DFT results

Task: estimate the DFT (LDA) result for CdHgMgS$_{3}$ [No. 44] (remark: doubtful: it includes the strain energy of another functional's geometry).
Answer: formation energy per atom -0.80 eV atom⁻¹

Q: What does DFT-r2SCAN give for Cr3Si-type Mo$_{3}$Sn?
A: The formation energy per atom is 0.05 eV atom⁻¹.

Q: What does rSCAN give for Na4Cd2S2TeSe [Cm] (remark: doubtful: it includes the strain energy of another functional's geometry)?
A: The formation energy per atom is -1.04 eV atom⁻¹.

Q: What does DFT-r2SCAN give for Zr3TiS8 [R-3m]?
A: The formation energy per atom is -1.73 eV atom⁻¹.

Q: What does DFT-r2SCAN give for Mg8SeTe7 [P3m1]?
A: The formation energy per atom is -1.10 eV atom⁻¹.

Task: estimate the DFT-PBEsol result for Cd$_{3}$S$_{4}$Sr [No. 123].
Answer: formation energy per atom -0.90 eV atom⁻¹

Q: What does rVV10 give for Hf4SnS6Se4 [P3m1]?
A: The formation energy per atom is -1.30 eV atom⁻¹.

Q: What does optPBE-vdW give for BaF$_{6}$NbTa [No. 149]?
A: The formation energy per atom is -2.90 eV atom⁻¹.

Q: What does r2SCAN+D3(BJ) give for Al$_{4}$As$_{2}$InP$_{3}$ [No. 119]?
A: The formation energy per atom is -0.60 eV atom⁻¹.

Task: estimate the vdW-DF2 result for MnZn3Te4 [P-42m] (remark: doubtful: it includes the strain energy of another functional's geometry).
Answer: formation energy per atom -0.40 eV atom⁻¹

Task: estimate the DFT-HSE06 result for Sr6SiGeO2 [Imm2].
Answer: formation energy per atom -1.41 eV atom⁻¹

Task: estimate the DFT-HSE06 result for Hf$_{2}$N$_{4}$WZr [No. 156] (remark: doubtful: it includes the strain energy of another functional's geometry).
Answer: formation energy per atom -1.25 eV atom⁻¹

Q: What does DFT (LDA) give for AsBiIrLiO$_{6}$ [No. 146]?
A: The formation energy per atom is -1.55 eV atom⁻¹.

Q: What does r2SCAN+rVV10 give for GaGeNaO$_{4}$ [No. 82]?
A: The formation energy per atom is -2.00 eV atom⁻¹.

Q: What does DFT-r2SCAN give for KSbTe$_{2}$ [No. 99]?
A: The formation energy per atom is -0.50 eV atom⁻¹.

Task: estimate the DFT (LDA) result for Al$_{8}$CoTi$_{2}$ [No. 123].
Answer: formation energy per atom -0.44 eV atom⁻¹

Task: estimate the r2SCAN+D3(BJ) result for AsGe$_{4}$Li$_{4}$P$_{3}$ [No. 160] (remark: doubtful: it includes the strain energy of another functional's geometry).
Answer: formation energy per atom -0.38 eV atom⁻¹

Task: estimate the DFT-r2SCAN result for ScInGaAl3P6 [P3].
Answer: formation energy per atom -0.67 eV atom⁻¹

Task: estimate the MS-B86bl result for C$_{3}$Si$_{2}$Ta [No. 119].
Answer: formation energy per atom 0.10 eV atom⁻¹

Q: What does SevenNet-l3i5 (machine-learned potential) give for AgPd$_{3}$Pt$_{5}$ [No. 44]?
A: The formation energy per atom is -0.02 eV atom⁻¹.

Q: What does DFT-PBEsol give for CHfNNb [No. 51]?
A: The formation energy per atom is -1.08 eV atom⁻¹.

Q: What does DFT-HSE06 give for Hf$_{3}$MoN [No. 221] (remark: doubtful: it includes the strain energy of another functional's geometry)?
A: The formation energy per atom is -0.66 eV atom⁻¹.

Task: estimate the MACE-MPA-0 (machine-learned potential) result for CuGa$_{2}$Pd$_{3}$ [No. 123].
Answer: formation energy per atom -0.49 eV atom⁻¹

Q: What does rMS-RPBEl give for NbO$_{12}$Y$_{6}$ [No. 148] (remark: doubtful: it includes the strain energy of another functional's geometry)?
A: The formation energy per atom is -3.22 eV atom⁻¹.